Relaxed structures from a DFT study of P on Zn's site in MgZn3Se4 (P-43m)

They can include metastable forms and reference structures, such as a clean host or a free molecule. Learned potentials proposed many of the starting structures, and made any amorphous part.

A periodic cell (Mg12PSe48Zn35, charge -1), relaxed in r2SCAN:
96
Lattice="5.7376 11.4751 5.7376 5.7376 5.7376 -11.4751 -5.7376 11.4751 -5.7376" pbc="T T T"
Se 1.498 15.71 -12.98
Zn 2.271 19.407 -12.128
Zn 2.875 8.669 -11.465
Zn 2.874 14.315 -11.496
Mg -0.012 17.127 -11.472
Mg 5.73 5.772 -11.439
Mg 5.682 11.411 -11.445
Mg 5.674 22.868 -11.443
Se 4.205 21.365 -10.076
Se 4.26 9.958 -10.01
Se 1.458 12.942 -10.032
Se -1.481 15.676 -9.996
Se 4.292 15.711 -10.032
Se 1.444 18.588 -9.988
Se 7.213 18.673 -9.997
Zn 2.891 11.419 -8.716
Zn 5.695 20.146 -8.653
Zn 2.962 22.875 -8.68
Zn 0.014 14.317 -8.618
Zn 5.761 14.314 -8.625
Zn 2.911 17.175 -8.621
Zn 0.018 20.076 -8.645
Zn 8.597 22.932 -8.61
Zn 5.751 25.785 -8.624
P 6.328 8.23 -8.07
Se 4.262 12.918 -7.261
Se 1.478 9.982 -7.244
Se -1.45 12.914 -7.217
Se 1.49 15.72 -7.226
Se 7.221 15.723 -7.23
Se 4.287 18.657 -7.226
Se 10.002 18.674 -7.203
Se 1.482 21.469 -7.239
Se 7.194 21.47 -7.232
Se 4.27 24.404 -7.227
Se 4.145 7.024 -7.117
Se 7.514 10.28 -7.101
Zn 2.836 8.56 -5.766
Mg 0.029 11.439 -5.77
Mg 5.746 11.495 -5.778
Zn 2.893 14.314 -5.774
Zn 8.617 14.324 -5.759
Zn -2.818 14.37 -5.78
Mg 0.046 17.219 -5.774
Mg 5.739 17.185 -5.762
Zn 2.882 20.061 -5.777
Mg 5.743 22.941 -5.763
Zn 2.872 25.785 -5.758
Se -1.382 9.864 -4.358
Se 1.477 7.149 -4.268
Se 4.288 9.972 -4.337
Se -4.071 12.85 -4.262
Se 1.489 12.919 -4.304
Se 7.231 12.924 -4.278
Se 4.274 15.713 -4.289
Se 10.014 15.727 -4.277
Se -1.422 15.755 -4.305
Se 1.488 18.686 -4.281
Se 7.199 18.651 -4.306
Se 4.276 21.463 -4.293
Zn -2.754 17.349 -2.975
Zn 2.883 5.695 -2.871
Zn 0.035 8.532 -2.859
Zn -2.705 11.292 -2.927
Zn 2.896 11.437 -2.916
Zn 0.026 14.332 -2.902
Zn 5.745 14.299 -2.893
Zn 8.547 17.15 -2.899
Zn 2.866 17.18 -2.892
Zn 0.051 20.124 -2.879
Zn 5.754 20.054 -2.898
Zn 2.882 22.935 -2.894
Se 1.461 4.248 -1.471
Se -1.461 7.175 -1.477
Se 4.292 7.19 -1.503
Se 1.494 9.983 -1.506
Se -1.377 12.824 -1.547
Se 4.264 12.913 -1.493
Se 1.466 15.725 -1.479
Se 7.171 15.691 -1.472
Se 4.277 18.639 -1.509
Se -1.385 18.732 -1.479
Se 1.485 21.514 -1.448
Zn 2.898 8.598 -0.044
Mg 0.053 11.436 0.014
Mg 5.752 11.453 -0.036
Zn 2.863 14.312 -0.013
Mg 5.73 17.184 -0.007
Zn 2.851 20.01 -0.049
Se 1.477 7.217 1.396
Se 4.287 9.998 1.444
Se 1.457 18.641 1.433
Se 7.203 12.914 1.451
Se 4.264 15.717 1.461
Zn 2.885 11.464 2.855
Zn 5.736 14.31 2.86

A periodic cell (Mg12PSe48Zn35, charge -3), relaxed in r2SCAN:
96
Lattice="5.7376 11.4751 5.7376 5.7376 5.7376 -11.4751 -5.7376 11.4751 -5.7376" pbc="T T T"
Zn 0.01 14.381 -14.34
Se 1.493 15.778 -12.958
Se 2.626 22.311 -12.339
Zn 2.323 19.814 -12.116
Mg 5.65 11.396 -11.459
Mg 0.027 11.499 -11.502
Zn 2.879 14.357 -11.511
Mg 5.723 17.234 -11.47
Mg -0.061 17.259 -11.538
Zn 2.916 8.608 -11.411
Mg 5.62 22.972 -11.44
Se 1.48 18.678 -10.06
Se 4.292 9.911 -9.983
Se 1.504 12.958 -10.026
Se 4.301 15.716 -10.011
Se -1.447 15.758 -9.996
Se 7.197 18.678 -9.983
Se 4.388 21.466 -9.82
Zn 7.972 10.764 -8.991
Zn 2.929 11.391 -8.703
Zn -2.769 11.513 -8.664
Zn 2.905 17.232 -8.662
Zn 0.029 20.097 -8.657
Zn 5.758 14.267 -8.59
Zn 0.081 14.387 -8.642
Zn 2.939 22.975 -8.639
Zn 8.587 22.968 -8.611
Zn 2.857 5.758 -8.517
Zn 5.809 20.128 -8.502
P 6.53 9.503 -7.656
Se 4.25 7.213 -7.257
Se -1.352 12.936 -7.288
Se 1.494 9.983 -7.226
Se 4.281 12.883 -7.209
Se 7.213 15.709 -7.217
Se 1.514 15.776 -7.205
Se 4.3 18.643 -7.199
Se 9.998 18.636 -7.204
Se 1.481 21.49 -7.225
Se 4.275 24.474 -7.171
Se 7.29 21.491 -7.145
Mg 5.892 11.307 -5.918
Zn 2.935 8.539 -5.778
Mg 0.043 11.452 -5.766
Zn -2.881 14.153 -5.8
Zn 2.901 14.305 -5.758
Zn 2.883 20.063 -5.783
Zn 2.868 2.906 -5.713
Mg -0.014 5.746 -5.711
Zn 8.675 14.329 -5.706
Mg -0.018 17.21 -5.732
Mg 5.739 17.155 -5.739
Se -1.505 15.652 -4.381
Se 1.477 7.2 -4.254
Se -1.395 9.948 -4.308
Se 4.296 10.019 -4.307
Se -4.268 12.881 -4.342
Se 1.468 12.942 -4.27
Se 4.247 15.725 -4.255
Se 7.187 18.634 -4.286
Se 1.477 18.694 -4.295
Se 4.307 21.462 -4.325
Se 7.163 12.96 -4.241
Se 9.991 15.788 -4.215
Zn -2.881 11.441 -3.043
Zn 2.849 5.709 -2.857
Zn 2.891 11.45 -2.895
Zn -0.058 14.349 -2.871
Zn 2.833 17.203 -2.873
Zn 5.769 20.063 -2.891
Zn 0.12 20.21 -2.86
Zn 0.032 8.59 -2.848
Zn 5.733 14.324 -2.85
Se 1.464 4.229 -1.464
Se -1.456 7.205 -1.481
Se 4.284 7.201 -1.497
Se -1.492 12.867 -1.544
Se 4.227 12.948 -1.456
Se 1.406 15.76 -1.46
Se 4.269 18.658 -1.494
Se 1.605 21.566 -1.502
Se 1.483 10.01 -1.445
Se 7.157 15.733 -1.431
Se -1.251 18.947 -1.423
Zn 2.883 8.559 0.012
Mg 5.739 11.48 -0.033
Zn 2.814 14.355 0.004
Zn 2.879 20.069 -0.016
Mg 0.031 22.908 -0.004
Se 1.453 7.136 1.433
Se 4.287 10.012 1.434
Se 7.206 12.941 1.46
Se 4.25 15.732 1.474
Se 1.477 18.693 1.462
Zn 2.875 11.45 2.858
Zn 5.714 14.316 2.891

A periodic cell (Mg12PSe48Zn35, charge -2, net moment 1 μB), relaxed in r2SCAN:
96
Lattice="5.7376 11.4751 5.7376 5.7376 5.7376 -11.4751 -5.7376 11.4751 -5.7376" pbc="T T T"
Se 1.463 18.749 -15.729
Se 1.481 15.774 -13.009
Se 2.263 22.124 -12.694
Zn 2.372 19.566 -11.949
Zn 2.919 8.673 -11.459
Mg 5.673 11.397 -11.483
Zn 2.854 14.364 -11.537
Mg -0.063 17.199 -11.521
Mg 5.618 22.89 -11.487
Se 1.483 12.951 -10.054
Se 4.331 9.921 -9.989
Se -1.474 15.702 -10.018
Se 4.287 15.727 -10.049
Se 4.245 21.371 -10.013
Se 1.436 18.544 -9.926
Zn 2.925 11.4 -8.743
Zn 2.935 22.921 -8.7
Zn 5.741 25.838 -8.653
Zn -2.816 11.51 -8.646
Zn 0.028 14.328 -8.645
Zn 5.75 14.314 -8.64
Zn 2.917 17.153 -8.592
Zn 5.737 20.133 -8.609
P 6.299 9.057 -7.267
Se 1.487 9.995 -7.258
Se 4.289 12.893 -7.269
Se 7.214 15.723 -7.252
Se 1.482 21.482 -7.259
Se 4.155 7.088 -7.217
Se -1.422 12.943 -7.244
Se 1.516 15.685 -7.22
Se 4.303 18.654 -7.219
Se 7.227 21.485 -7.22
Se 4.269 24.431 -7.249
Mg 5.788 11.34 -5.905
Zn 2.872 8.528 -5.805
Mg 0.016 11.435 -5.789
Zn -2.911 14.262 -5.771
Zn 2.912 14.27 -5.762
Zn 8.613 14.315 -5.77
Mg 0.062 17.227 -5.829
Mg 5.75 17.178 -5.757
Zn 2.897 20.087 -5.801
Mg 5.751 22.969 -5.787
Mg -5.695 11.543 -5.705
Se -1.422 15.76 -4.408
Se 1.448 7.191 -4.269
Se -1.448 9.939 -4.344
Se 4.26 9.994 -4.321
Se 1.453 12.932 -4.305
Se 7.177 12.915 -4.311
Se 4.267 15.713 -4.295
Se 9.995 15.749 -4.316
Se 1.503 18.696 -4.32
Se 7.2 18.665 -4.324
Se 4.288 21.485 -4.317
Zn -2.645 17.484 -3.162
Zn -2.872 11.474 -3.056
Zn 2.861 5.712 -2.9
Zn -0.01 8.585 -2.88
Zn 5.736 8.614 -2.917
Zn 2.873 11.467 -2.931
Zn 5.749 14.3 -2.906
Zn -0.028 14.386 -2.925
Zn 2.864 17.194 -2.898
Zn 8.554 17.172 -2.88
Zn 5.765 20.07 -2.912
Zn 0.12 20.212 -2.94
Se -1.444 12.875 -1.58
Se 1.465 4.255 -1.501
Se -1.478 7.196 -1.496
Se 4.272 7.205 -1.516
Se 1.454 10.035 -1.522
Se 4.243 12.936 -1.505
Se 1.441 15.749 -1.494
Se 7.152 15.696 -1.482
Se 4.271 18.662 -1.519
Se -1.311 18.84 -1.549
Se 1.525 21.557 -1.486
Zn 2.88 8.649 -0.094
Mg 5.754 11.485 -0.07
Zn 2.844 20.043 -0.055
Mg 0 11.489 -0.02
Zn 2.851 14.338 -0.028
Zn 8.604 14.336 -0.034
Mg 5.731 17.207 -0.018
Se 1.452 7.259 1.322
Se 4.286 10.03 1.398
Se 7.202 12.934 1.434
Se 4.254 15.734 1.437
Se 1.432 18.653 1.405
Se 1.466 12.944 1.456
Zn 2.881 11.471 2.836
Zn 2.847 17.221 2.833
Zn 5.728 14.329 2.853
Se 4.263 12.931 4.245

A periodic cell (Mg12PSe48Zn35, net moment 1 μB), relaxed in r2SCAN:
96
Lattice="5.7376 11.4751 5.7376 5.7376 5.7376 -11.4751 -5.7376 11.4751 -5.7376" pbc="T T T"
Mg 0.045 17.25 -17.154
Se 1.453 18.728 -15.697
Se 1.456 15.758 -12.958
Se 4.242 12.919 -12.903
Mg 5.751 11.462 -11.459
Zn 2.836 14.356 -11.479
Mg -0.005 17.211 -11.481
Mg 5.735 22.948 -11.467
Zn 2.936 20.067 -11.449
Se 4.109 10.06 -10.039
Se 7.208 12.932 -9.995
Se 1.409 12.981 -10.013
Se 4.26 15.734 -10.012
Se -1.501 15.768 -10.01
Se 1.461 18.69 -10.026
Se 7.199 18.668 -9.99
Se 4.289 21.487 -9.97
Se 7.195 24.422 -9.991
Zn -2.876 11.48 -8.596
Zn 2.763 11.537 -8.572
Zn 5.721 14.33 -8.605
Zn -0.045 14.37 -8.599
Zn 2.86 17.208 -8.62
Zn 8.601 17.194 -8.597
Zn 5.729 20.064 -8.595
Zn 8.587 22.94 -8.596
Zn 2.852 22.952 -8.607
Zn 5.717 25.821 -8.6
P 5.33 8.916 -8.236
Se 1.423 10.008 -7.194
Se 4.253 12.925 -7.205
Se -1.48 12.953 -7.208
Se 1.467 15.744 -7.217
Se 7.188 15.731 -7.206
Se 4.251 18.673 -7.206
Se 10.004 18.652 -7.188
Se 1.453 21.476 -7.211
Se 7.183 21.472 -7.197
Se 4.248 24.424 -7.198
Se 4.049 7.111 -7.139
Se 7.406 10.134 -7.116
Zn 8.546 20.013 -5.782
Zn -2.885 8.613 -5.728
Zn 2.76 8.618 -5.668
Mg -0.044 11.481 -5.72
Mg 5.751 11.461 -5.745
Zn -2.903 14.298 -5.698
Zn 2.853 14.336 -5.736
Zn 8.594 14.334 -5.737
Mg 0.009 17.212 -5.74
Mg 5.701 17.186 -5.746
Zn 2.854 20.078 -5.74
Mg 5.71 22.948 -5.733
Se -1.487 9.997 -4.25
Se 4.255 9.992 -4.286
Se 1.46 12.931 -4.273
Se 7.188 12.954 -4.256
Se -1.455 15.733 -4.29
Se 4.246 15.73 -4.259
Se 9.995 15.744 -4.277
Se 1.46 18.69 -4.264
Se 7.158 18.666 -4.27
Se 4.249 21.48 -4.266
Se 1.404 7.19 -4.218
Zn 5.721 8.6 -2.873
Zn -2.901 11.517 -2.904
Zn 2.856 11.457 -2.873
Zn -0.006 14.339 -2.872
Zn 5.704 14.323 -2.857
Zn 8.501 17.113 -2.922
Zn 2.848 17.207 -2.866
Zn -2.772 17.257 -2.897
Zn 0.025 20.118 -2.854
Zn 5.7 20.079 -2.859
Zn 2.834 5.728 -2.841
Zn -0.051 8.602 -2.834
Se 1.451 4.244 -1.45
Se 4.261 7.195 -1.468
Se 1.462 9.986 -1.466
Se -1.455 12.928 -1.469
Se 4.243 12.925 -1.463
Se 1.458 15.738 -1.465
Se -1.428 18.722 -1.458
Se 4.245 18.676 -1.46
Se 1.473 21.505 -1.451
Se 7.15 15.718 -1.444
Zn 2.866 8.597 0
Mg 0.005 11.462 0.004
Mg 5.727 11.469 0.003
Zn 2.848 14.33 0.002
Zn 8.585 14.337 0.013
Mg 5.7 17.209 0.017
Se 4.264 10 1.471
Se 7.186 12.942 1.48
Se 4.242 15.731 1.482
Zn 5.709 14.335 2.883

A periodic cell (Mg12PSe48Zn35, charge +2, net moment 1 μB), relaxed in r2SCAN:
96
Lattice="5.7376 11.4751 5.7376 5.7376 5.7376 -11.4751 -5.7376 11.4751 -5.7376" pbc="T T T"
Se 1.464 18.724 -15.715
Zn 2.916 17.154 -14.257
Se 4.267 12.937 -12.941
Se 1.46 15.718 -12.94
Se 4.254 24.403 -12.939
Zn 2.886 14.341 -11.46
Mg 0.05 17.183 -11.445
Zn 2.918 19.989 -11.413
Se 4.298 9.981 -9.955
Se 1.474 12.928 -10.013
Se 7.193 12.971 -10.009
Se -1.47 15.748 -10.02
Se 4.273 15.752 -10.012
Se 1.454 18.68 -9.986
Se 4.255 21.485 -10.025
P 5.739 8.605 -8.607
Zn -0.004 14.34 -8.609
Zn 5.74 14.382 -8.598
Zn 2.878 17.204 -8.599
Zn 0.003 20.087 -8.57
Zn 5.73 20.072 -8.61
Zn 2.857 22.941 -8.608
Zn 5.733 25.785 -8.608
Zn 2.816 11.543 -8.515
Se 7.174 9.961 -7.26
Se 4.29 7.262 -7.234
Se 1.447 10.01 -7.21
Se -1.489 12.947 -7.202
Se 4.276 12.973 -7.201
Se 1.461 15.74 -7.217
Se 7.21 15.759 -7.202
Se 4.263 18.688 -7.209
Se 1.469 21.486 -7.2
Se 7.219 21.482 -7.198
Se 4.266 24.407 -7.213
Zn -2.82 14.442 -5.807
Mg 11.428 17.189 -5.768
Zn 8.561 20.002 -5.794
Zn 2.808 8.705 -5.67
Mg -0.018 11.488 -5.726
Mg 5.683 11.505 -5.712
Zn 8.59 14.34 -5.749
Zn 2.851 14.364 -5.726
Mg 0.016 17.222 -5.744
Mg 5.724 17.217 -5.742
Zn 2.859 20.078 -5.734
Mg 5.727 22.939 -5.74
Zn 2.876 25.808 -5.748
Se 1.471 7.209 -4.289
Se -1.49 10.011 -4.27
Se 1.469 12.939 -4.275
Se 7.208 12.931 -4.287
Se -1.454 15.739 -4.266
Se 4.269 15.747 -4.271
Se 10.016 15.726 -4.272
Se 1.464 18.686 -4.264
Se 7.198 18.698 -4.257
Se 4.257 21.489 -4.268
Se 4.278 10.011 -4.248
Zn 2.89 5.761 -2.881
Zn 0 8.613 -2.869
Zn 2.873 11.497 -2.853
Zn 0.038 14.346 -2.866
Zn 5.738 14.343 -2.884
Zn 2.864 17.213 -2.876
Zn 8.565 17.158 -2.947
Zn -0.009 20.081 -2.876
Zn 5.694 20.087 -2.868
Zn 2.851 22.951 -2.876
Se 1.462 4.286 -1.502
Se 4.267 7.209 -1.462
Se 1.47 10.01 -1.482
Se -1.456 12.948 -1.475
Se 4.284 12.952 -1.471
Se 1.476 15.746 -1.47
Se 7.226 15.753 -1.476
Se 4.26 18.683 -1.466
Se 1.461 21.49 -1.461
Mg 0.052 5.775 -0.031
Zn 2.872 8.627 -0.011
Mg 0.021 11.474 0.004
Mg 5.739 11.479 0.003
Zn 2.874 14.34 -0.01
Mg 0.01 17.206 -0.005
Mg 5.734 17.212 -0.019
Zn 2.854 20.073 -0.007
Se 4.269 10.008 1.466
Se 1.47 12.956 1.466
Se 7.21 12.955 1.464
Se 4.271 15.751 1.454
Se 1.473 18.674 1.47
Zn 2.92 5.804 2.775
Zn 2.861 11.473 2.846
Zn 5.733 14.351 2.834
Zn 2.878 17.203 2.857
Se 4.278 12.949 4.248

A periodic cell (Mg6PSe24Zn17, charge +1), relaxed in r2SCAN:
48
Lattice="-5.7376 -5.7376 5.7376 -5.7376 5.7376 5.7376 -5.7376 0 -11.4751" pbc="T T T"
Se -7.178 1.551 -7.265
Se -9.943 -1.475 -7.211
Mg -5.644 0.016 -5.754
Mg -11.373 -5.673 -5.687
Zn -8.627 -2.973 -5.687
Mg -11.399 -0.027 -5.736
Zn -8.664 2.893 -5.661
Se -7.178 -1.451 -4.34
Se -10.042 -4.188 -4.199
Se -12.926 -1.526 -4.192
Se -10.039 1.478 -4.247
Zn -8.558 0.017 -2.989
Zn -5.713 -2.834 -2.893
Zn -2.822 -0.032 -2.866
Zn -11.491 2.912 -2.834
Zn -5.739 2.857 -2.837
P -12.299 -1.999 -2.007
Se -7.172 -4.27 -1.515
Se -10.04 -1.558 -1.546
Se -4.239 -1.471 -1.476
Se -7.238 1.43 -1.48
Se -12.928 1.474 -1.481
Se -9.967 4.279 -1.493
Zn -8.549 -3.007 0.035
Mg -11.477 0.01 0.024
Mg -5.749 -0.032 -0.035
Zn -8.609 2.862 -0.009
Se -7.236 -1.473 1.434
Se -9.992 -4.28 1.512
Se -12.927 -1.489 1.496
Se -9.997 1.468 1.466
Se -4.309 1.45 1.464
Se -7.189 4.244 1.46
Zn -2.922 -0.083 2.722
Zn -5.725 -2.825 2.847
Zn -14.377 0.059 2.78
Zn -8.608 -0.007 2.858
Zn -5.763 2.858 2.897
Se -7.142 -4.282 4.248
Se -9.97 -1.487 4.295
Se -7.192 1.411 4.298
Se -4.275 4.261 4.265
Zn -8.655 -3.036 5.661
Mg -11.475 -0.007 5.726
Zn -8.588 2.86 5.72
Se -10.022 1.496 7.179
Se -7.167 4.27 7.161
Zn -8.681 0.079 8.621

A periodic cell (Mg6PSe24Zn17, charge -1), relaxed in r2SCAN with forces of up to 0.12 eV/Å left:
48
Lattice="-5.7376 -5.7376 5.7376 -5.7376 5.7376 5.7376 -5.7376 0 -11.4751" pbc="T T T"
Se -7.243 -1.444 -9.964
Se -10.081 -1.509 -7.128
Se -7.56 1.32 -7.133
Mg -5.497 0.358 -6.089
Zn -8.721 2.902 -5.751
Zn -8.506 -2.756 -5.706
Mg -11.506 -5.644 -5.63
Se -7.004 -1.322 -4.411
Se -10.055 1.479 -4.255
Se -9.811 -4.309 -4.223
Zn -5.723 -2.82 -2.956
Zn -8.46 0.066 -3.013
Zn -2.844 -0.008 -2.838
Zn -11.489 2.871 -2.842
P -10.977 -3.368 -2.284
Se -4.27 -1.464 -1.475
Se -12.957 1.479 -1.46
Se -7.15 1.526 -1.512
Se -9.925 4.256 -1.531
Se -9.689 -1.374 -1.43
Mg -11.403 -0.015 -0.107
Zn -8.452 -2.864 0.042
Mg -5.745 0.024 -0.029
Zn -8.573 2.888 -0.02
Se -12.846 -1.531 1.352
Se -9.98 1.476 1.416
Se -4.336 1.519 1.44
Se -9.891 -4.234 1.485
Se -7.127 -1.426 1.535
Se -7.189 4.306 1.454
Zn -11.402 -2.856 2.824
Zn -14.169 -0.096 2.834
Zn -3.065 -0.058 2.837
Zn -5.769 -2.895 2.949
Zn -8.585 0.049 2.86
Zn -5.734 2.926 2.894
Se -10.004 -1.419 4.226
Se -12.857 1.482 4.229
Se -7.255 -4.252 4.335
Se -7.208 1.52 4.275
Mg -11.433 0.032 5.733
Zn -8.622 -2.748 5.778
Mg -5.842 -0.013 5.798
Zn -8.616 2.891 5.752
Se -7.277 -1.438 7.235
Se -10.042 1.528 7.227
Zn -8.625 0.007 8.551
Se -10.079 -1.36 10.049

A periodic cell (Mg6PSe24Zn17, charge -2, net moment 1 μB), relaxed in r2SCAN:
48
Lattice="-5.7376 -5.7376 5.7376 -5.7376 5.7376 5.7376 -5.7376 0 -11.4751" pbc="T T T"
Zn -8.629 -0.049 -8.53
Se -7.218 1.417 -7.286
Se -10.002 4.232 -7.181
Se -9.982 -1.541 -7.123
Zn -8.509 -3.007 -5.779
Mg -5.782 0.03 -5.809
Zn -8.565 2.711 -5.809
Se -9.893 -4.406 -4.351
Se -12.942 -1.571 -4.261
Se -7.129 -1.541 -4.339
Se -10.031 1.389 -4.308
Se -12.938 4.218 -4.231
Zn -9.172 -0.669 -3.306
Zn -2.861 -0.006 -2.868
Zn -11.419 2.813 -2.866
Zn -5.711 -2.815 -2.798
P -10.223 -2.566 -2.475
Se -12.898 1.373 -1.542
Se -7.113 1.548 -1.513
Se -9.986 4.25 -1.469
Se -4.264 -1.422 -1.403
Se -9.421 -0.774 -0.824
Zn -8.792 -3.006 -0.209
Mg -5.839 0.024 0.025
Zn -8.517 2.841 -0.04
Mg -11.528 0.086 0.146
Se -12.916 -1.57 1.425
Se -10.012 -4.306 1.45
Se -7.13 -1.562 1.545
Se -4.285 1.415 1.483
Se -7.181 4.274 1.494
Se -9.972 1.573 1.565
Zn -14.289 -0.103 2.808
Zn -8.529 -0.018 2.826
Zn -5.702 -2.887 2.946
Zn -11.397 -2.843 2.914
Zn -5.7 2.844 2.876
Se -12.903 1.41 4.242
Se -7.214 -4.306 4.299
Se -9.946 -1.427 4.268
Se -7.199 1.481 4.274
Zn -8.614 -2.867 5.781
Mg -5.834 -0.08 5.75
Mg -11.442 -0.013 5.755
Zn -8.606 2.859 5.757
Mg -5.755 5.688 5.756
Se -9.992 1.45 7.234
Zn -8.58 -0.129 8.524

A periodic cell (Mg6PSe24Zn17, charge -2, net moment 1 μB), relaxed in r2SCAN:
48
Lattice="-5.7376 -5.7376 5.7376 -5.7376 5.7376 5.7376 -5.7376 0 -11.4751" pbc="T T T"
Se -7.191 -1.441 -10.005
Zn -8.561 0.035 -8.561
Se -7.218 1.56 -7.289
Se -9.937 -1.498 -7.241
Mg -5.79 0.069 -5.883
Zn -8.472 -2.882 -5.778
Zn -8.671 2.793 -5.824
Mg -11.621 -5.317 -5.472
Mg -11.416 -0.384 -5.483
P -11.673 -2.793 -4.37
Se -9.591 -4.411 -4.313
Se -7.122 -1.433 -4.304
Se -10.002 1.389 -4.282
Zn -2.866 -0.056 -2.963
Zn -5.722 2.788 -3.005
Zn -11.423 2.855 -2.954
Zn -8.612 -0.077 -2.832
Zn -14.564 0.078 -2.646
Se -9.984 -1.552 -1.544
Se -4.22 -1.507 -1.487
Se -12.846 1.444 -1.526
Se -7.16 1.445 -1.511
Se -9.968 4.246 -1.492
Zn -8.607 -2.83 -0.075
Mg -11.382 -0.096 -0.076
Mg -5.72 -0.035 -0.028
Zn -8.579 2.824 -0.037
Se -9.97 -4.328 1.365
Se -12.902 -1.57 1.372
Se -7.221 -1.445 1.446
Se -9.989 1.448 1.445
Se -7.165 4.204 1.445
Se -4.312 1.427 1.474
Zn -11.462 2.853 2.838
Zn -5.77 -2.797 2.872
Zn -14.142 -0.128 2.906
Zn -8.565 0.03 2.891
Zn -5.718 2.85 2.955
Se -7.295 -4.261 4.146
Se -10.09 -1.481 4.121
Se -12.845 1.441 4.308
Se -7.109 1.367 4.351
Se -4.468 4.353 4.447
Zn -8.767 -2.945 5.63
Zn -8.525 2.826 5.74
Mg -11.387 -0.038 5.769
Se -7.838 -1.213 7.034
Se -10.05 1.551 7.24

A periodic cell (Mg12PSe48Zn35, net moment 1 μB), relaxed in r2SCAN:
96
Lattice="5.7376 11.4751 5.7376 5.7376 5.7376 -11.4751 -5.7376 11.4751 -5.7376" pbc="T T T"
P 0.643 19.433 -13.714
Se 1.491 15.735 -12.97
Mg 5.727 5.748 -11.473
Mg 0.022 11.47 -11.484
Zn 2.868 14.324 -11.484
Zn -2.834 14.359 -11.473
Mg 0.041 17.25 -11.519
Zn 2.939 8.678 -11.414
Mg 5.686 11.417 -11.432
Zn 2.991 20.079 -11.406
Se 1.483 12.936 -10.014
Se 4.282 15.735 -10.027
Se -1.421 15.757 -10.03
Se 1.504 18.694 -10.012
Se 4.343 21.505 -9.965
Se 4.361 9.915 -9.921
Zn 2.936 11.414 -8.701
Zn 0.021 14.341 -8.635
Zn 5.751 14.336 -8.62
Zn 2.89 17.201 -8.622
Zn 0.024 20.081 -8.619
Zn 5.793 20.071 -8.582
Zn 2.892 22.961 -8.599
Zn 5.752 25.809 -8.624
Se 1.46 10.027 -7.242
Se 7.365 10.047 -7.175
Se -1.452 12.948 -7.229
Se 4.28 12.929 -7.241
Se 1.491 15.738 -7.225
Se 7.226 15.74 -7.225
Se 4.284 18.677 -7.22
Se 1.486 21.484 -7.219
Se 7.238 21.478 -7.2
Se 4.29 24.426 -7.208
Se 4.103 7.133 -7.139
Mg 0.013 11.482 -5.758
Mg 5.724 11.466 -5.767
Zn 2.891 14.329 -5.768
Zn 8.612 14.338 -5.758
Zn -2.803 14.432 -5.818
Mg 0.045 17.227 -5.763
Mg 5.748 17.203 -5.761
Zn 2.888 20.079 -5.754
Zn 2.78 8.648 -5.717
Se 1.463 7.179 -4.263
Se -1.405 9.958 -4.294
Se 4.277 9.991 -4.292
Se -4.109 12.901 -4.321
Se 1.49 12.94 -4.289
Se 7.222 12.916 -4.299
Se 4.29 15.726 -4.291
Se 10.01 15.74 -4.278
Se -1.415 15.754 -4.288
Se 1.491 18.69 -4.274
Se 7.202 18.683 -4.307
Se 4.279 21.48 -4.281
Zn -2.787 17.282 -2.951
Zn -2.854 5.727 -2.875
Zn 2.902 5.728 -2.894
Zn 0.019 8.563 -2.85
Zn -2.754 11.396 -2.858
Zn 2.881 11.464 -2.889
Zn 0.038 14.333 -2.874
Zn 5.749 14.314 -2.891
Zn 2.893 17.199 -2.899
Zn 8.539 17.177 -2.921
Zn 0.04 20.103 -2.866
Zn 5.749 20.068 -2.884
Zn 2.879 22.952 -2.891
Se 1.468 4.293 -1.492
Se -1.459 7.188 -1.463
Se 4.294 7.207 -1.486
Se 1.492 9.995 -1.482
Se -1.416 12.936 -1.465
Se 4.279 12.927 -1.485
Se 1.497 15.74 -1.484
Se 7.195 15.708 -1.48
Se -1.43 18.693 -1.473
Se 4.28 18.668 -1.488
Se 1.491 21.503 -1.455
Zn 2.89 8.601 -0.015
Mg 0.041 11.459 0.004
Mg 5.755 11.474 -0.01
Zn 2.886 14.329 -0.011
Mg 0.035 17.21 -0.015
Mg 5.743 17.198 -0.016
Zn 2.886 20.067 -0.017
Se 1.475 7.204 1.435
Se 7.225 12.948 1.449
Se 4.294 10.001 1.462
Se 1.5 12.934 1.47
Se 4.282 15.731 1.458
Se 1.489 18.681 1.457
Zn 2.91 11.477 2.876
Zn 5.753 14.329 2.858
Se 4.283 12.959 4.277

A periodic cell (Mg6PSe24Zn17, charge +3), relaxed in HSE06 with forces of up to 0.16 eV/Å left:
48
Lattice="-5.7376 -5.7376 5.7376 -5.7376 5.7376 5.7376 -5.7376 0 -11.4751" pbc="T T T"
Se -7.097 1.61 -7.325
Zn -8.532 -2.696 -5.831
Mg -11.416 0.016 -5.781
Mg -5.652 0.01 -5.726
Zn -8.684 3.043 -5.646
Se -7.164 -1.443 -4.293
Se -10.006 1.482 -4.309
Se -10.123 -4.106 -4.138
Se -12.818 -1.575 -4.145
Zn -8.515 0.09 -3
P -11.489 -2.852 -2.858
Zn -2.871 -0.038 -2.869
Zn -11.476 2.868 -2.868
Zn -5.75 2.862 -2.798
Zn -14.432 0.085 -2.737
Se -10.124 -1.58 -1.604
Se -7.168 -4.249 -1.471
Se -4.263 -1.479 -1.463
Se -7.239 1.438 -1.444
Se -12.945 1.48 -1.428
Se -10.032 4.234 -1.442
Mg -11.536 0.012 0.041
Mg -5.738 -0.023 -0.023
Mg -0.088 0.017 -0.004
Zn -8.609 2.846 0.036
Zn -8.526 -3.024 0.109
Se -7.218 -1.466 1.43
Se -10.002 1.41 1.449
Se -10.038 -4.266 1.518
Se -12.952 -1.429 1.525
Se -4.311 1.489 1.469
Se -7.214 4.259 1.466
Zn -2.933 -0.073 2.673
Zn -5.727 -2.876 2.794
Zn -11.405 2.858 2.847
Zn -8.607 -0.035 2.868
Zn -5.808 2.859 2.89
Zn -14.287 -0.068 3.058
Se -7.176 -4.266 4.219
Se -4.264 -1.428 4.213
Se -10 -1.463 4.307
Se -7.213 1.412 4.287
Se -4.319 4.298 4.296
Zn -8.693 -3.026 5.621
Zn -8.605 2.844 5.701
Mg -11.479 -0.022 5.764
Se -9.973 1.435 7.185
Se -7.182 4.231 7.179
